tetragonal Sr5O4 [I4/m], (001) surface plane, 10.4 Å film
functional: LDA
IP: 2.44 eV

Zn3SSeTe [Imm2], (100) surface, 4.0 Å film
functional: GGA-PBEsol
IP: 5.22 eV

rhombohedral B5SbAs4 [R3m], (11-20) surface plane, 6.9 Å film
functional: r²SCAN
IP: 5.31 eV

rhombohedral Sn2PtSe6 [R-3], 2D slab, 2 layers
functional: HSE
IP: 6.53 eV

orthorhombic Ca2ZrO4 [Pbam], (010) surface plane, 14.7 Å film
functional: SCAN+rVV10
IP: 5.14 eV

hexagonal In3AlO6 [P-6m2], (11-20) surface plane, 3.4 Å film
functional: LDA
IP: 6.82 eV

PdSnSe4 [C2/m], sheet, 1 layer
functional: LDA
IP: 5.78 eV

rhombohedral zinc monoselenide [R3m], (11-20) surface plane, 10.0 Å film
functional: GGA-PBEsol
IP: 5.72 eV
observed: ZnSe (F-43m): ionisation energy = 6.76 eV

orthorhombic NaIn2I3 [Immm], (001) surface plane, 21.5 Å film
functional: HSE
IP: 5.21 eV

Bi3InSb2Te9, neutral Te vacancy (site 7 of 9) in a sheet, 30-atom cell
functional: MS1
IP: 4.83 eV

trigonal CoAs2O6 [P-31m], (11-20) surface plane, 7.2 Å film
functional: GGA-PBEsol
remark: not the ground state
IP: 6.13 eV

hexagonal CsZnAs [P-6m2], (11-20) surface plane, 6.3 Å film
functional: GGA-PBEsol
IP: 3.54 eV

monoclinic AsSe2 [C2/m], 2D slab, 1 layer
functional: LDA
IP: 5.05 eV

trigonal Ga3As2Sb [P31m], (10-10) surface plane, 12.3 Å film
functional: LDA
IP: 4.99 eV

trigonal RbHgTlCl6 [P312], (11-20) surface plane, 10.2 Å film
functional: r²SCAN
IP: 7.66 eV

monoclinic CrClBr2 [C2/m], 2D slab, 1 layer
functional: LDA
IP: 6.38 eV